Task: estimate the LAK result for Co2HfSi2 in I4/mmm (+2% biaxial strain in the (110) plane, other dimensions held).
Answer: density of states within about 0.2 eV of the Fermi energy 0.403 states/eV per atom

Task: estimate the r2SCAN+D3(BJ)-ATM result for zinc-blende BeTe.
Answer: ω_max(Γ) of the simulation cell 546.1 cm^-1

Task: estimate the r²SCAN result for Zn8AgAu in #10 (remark: without LO-TO splitting).
Answer: highest optical phonon frequency at Γ 206 cm^-1

Q: What does GGA-PBEsol give for CsMg4PAs2 in #123?
A: The Debye temperature from elastic constants is 278.3 K.

Q: What does r²SCAN give for Na2CaGeCl6 in R3 (at 1 GPa)?
A: The cell parameter a is 6.853 Å, the c lattice constant is 18.36 Å, the calculated density is 2.478 g/cc, the average distance from each atom to its closest neighbor is 2.678 Å, the d_min(Ge–first shell) is 2.653 Å and the maximum first-shell Ge–neighbour separation r_max is 2.685 Å.

Q: What does r²SCAN give for ScAlB2N4 in Pm?
A: The m_h* (harmonic average over directions) is 1.317 mₑ.

Q: What does MACE-MPA-0 (machine-learned potential) give for RhCu2Al4 in #139?
A: The compression modulus is 133 GPa.

Task: estimate the r2SCAN+SOC result for Ba3Mg3Pd3ZnCd2 in #8.
Answer: density of states within about 0.4 eV of the Fermi energy 0.536 states/eV per atom

Task: estimate the HSE result for WCo2Ni in P4/mmm.
Answer: lowest q = 0 optical phonon frequency ν_opt (minus sign if imaginary) 123.9 cm^-1

Q: What does PET-OMat-S (machine-learned potential) give for Al2NP in #26 (-2% biaxial strain in the (010) plane)?
A: The atomic volume is 14.6 Å³ per atom.

Task: estimate the vdW-DF3-opt2 result for NaBaSb in #129.
Answer: formation enthalpy -0.89 eV atom⁻¹

Task: estimate the GGA-PBEsol result for L10 TiGa in #123.
Answer: atomic volume 15.1 Å³ per atom

Task: estimate the GGA-PBEsol result for Sc4TiO8 in C2/m (+1.5% biaxial strain in the (010) plane).
Answer: lowest q = 0 optical phonon frequency ν_opt (minus sign if imaginary) -182.6 cm^-1, one-third of the trace of the high-frequency dielectric tensor 4.828 and directionally averaged long-wavelength refractive index 2.197

Q: What does GGA-PBEsol give for Ag3Tl2BiO6 in C2/m (+1.6% biaxial strain in the (100) plane, other dimensions held)?
A: The lowest q = 0 optical phonon frequency ν_opt (minus sign if imaginary) is 19.80 cm^-1.

Task: estimate the r²SCAN result for AgCuIn2Te4 in I-4 (at 4 GPa).
Answer: lowest q = 0 optical phonon frequency ν_opt (minus sign if imaginary) 30.30 cm^-1

Q: What does HISS give for Sr2AgO4 in I4/mmm?
A: The calculated E_gap is 0.00 eV.

Q: What does HISS give for PdAuIn2 in #123 (on the lattice of PdNiIn2)?
A: The density of states within about 0.2 eV of the Fermi energy is 0.168 states/eV per atom and the mean Fermi speed is 13.96 10⁵ m/s.

Q: What does r²SCAN give for Sr4ZnIn in P4/mmm (+2.4% uniaxial strain along [001])?
A: The cell parameter a is 3.984 Å, the c lattice constant is 14.92 Å, the calculated density is 3.721 g/cc, the average distance from each atom to its closest neighbor is 3.439 Å, the d_min(Zn–first shell) is 3.382 Å and the maximum first-shell Zn–neighbour separation r_max is 3.382 Å.

Task: estimate the PET-OMat-S (machine-learned potential) result for NbNi2 in #71 (remark: without LO-TO splitting).
Answer: highest optical phonon frequency at Γ 228 cm^-1

Q: What does HSE give for RhPS in P213?
A: The calculated E_gap is 2.27 eV.

Q: What does MACE-MPA-0+D3(BJ) (machine-learned potential) give for GeBiTe3 in P-31m?
A: The compression modulus is 33 GPa.

Q: What does MACE-MPA-0 (machine-learned potential) give for PtCd2In in #123 (remark: without LO-TO splitting)?
A: The highest optical phonon frequency at Γ is 147 cm^-1.

Q: What does LDA+U give for EuSc2O4I in #123?
A: The net magnetization is 0.75 μB/atom.

Q: What does LDA give for Ge2S2SeTe in #156?
A: The formation enthalpy is -0.19 eV atom⁻¹.

Q: What does PET-MAD-S 1.6 (machine-learned potential) give for Mg3TaRh4 in #166?
A: The elastic stiffness constant C44 is 75.18 GPa, the Poisson's ratio ν_H in the Hill approximation is 0.261, the longitudinal sound velocity v_l (polycrystalline) is 5.197 km s⁻¹, the aggregate shear-wave velocity V_S is 2.954 km s⁻¹ and the Debye temperature from elastic constants is 396.7 K.

Q: What does TM give for Ba3Hf2PbO9 in #164?
A: The conduction-band effective mass is 0.59 mₑ.

Q: What does GGA-PBEsol give for HfRuRhGa in #216 (+4.5% biaxial strain in the (001) plane) (remark: without LO-TO splitting)?
A: The highest optical phonon frequency at Γ is 219 cm^-1.

Task: estimate the PET-MAD-S 1.6 (machine-learned potential) result for ZnCdSn3O8 in #8.
Answer: atomic volume 13.0 Å³ per atom

Task: estimate the MACE-MPA-0 (machine-learned potential) result for LuCuO2 in #166.
Answer: atomic volume 14.7 Å³ per atom

Task: estimate the r²SCAN result for Nb6CN5 in #162.
Answer: bulk resistivity at room temperature 24.9 uOhm cm

Task: estimate the rVV10 result for TaF4 in #139 (-3% biaxial strain in the (001) plane, other dimensions held).
Answer: lowest q = 0 optical phonon frequency ν_opt (minus sign if imaginary) 123.6 cm^-1

Task: estimate the HSE06+D3(BJ) result for HfTiNb2Se8 in #12.
Answer: formation enthalpy -1.13 eV atom⁻¹